## InGa3P2As2 [P-4m2]
r²SCAN results
ΔH$_f$: -0.44 eV/atom

## ordered Hg$_{0.25}$Zn$_{0.75}$Se$_{0.75}$Te$_{0.25}$ [P3m1, trigonal]
DFT-LDA results
ΔH$_f$: -0.45 eV/atom

## PtS$_6$Sn$_2$ [P$\bar{3}$m1, trigonal]
DFT-LDA results
ΔH$_f$: -0.52 eV/atom

## AlCuHfRh [F$\bar{4}$3m, cubic]
r²SCAN+SOC results
ΔH$_f$: -0.68 eV/atom